DFT results

aqueous-phase [Rh(NO$_3$)(H$_2$O)$_5$]2+ (octahedral, singlet, ligand bound by 1 O; ligand, in any protonation state: nitrate) was studied in ωB97M-V/SMD//B3LYP-D4 with no outer waters, where its Wiberg bond order from Rh to the ligand's O equals 0.43, its lowest Wiberg bond order from Rh to water equals 0.34 and its highest Wiberg bond order from Rh to water equals 0.38.